Computed values

| crystal | space group | theory | remark | magnetic moment [μB/atom] |
|---|---|---|---|---|
| AgCuPtPdNa2 | No. 8 | r2SCAN | - | 0.0 |
| Ga2RuMg | No. 225 | r2SCAN | - | 0.0 |
| BaBeTe2 | I4/mcm | r2SCAN+rVV10 | - | 0.0 |
| VIn5Hg2K8Te16 | No. 119 | r2SCAN+rVV10 | - | 0.0 |
| AuTlS2 | No. 90 | HSE06 | - | 0.0 |
| MoOsN4H2 | No. 6 | r2SCAN+rVV10 | - | 0.0 |
| CoIr2Al3 | P4/mmm | r2SCAN | the magnetic order is undecided | 0.0 |
| CsRbSi4O9 | P63 | r2SCAN | - | 0.0 |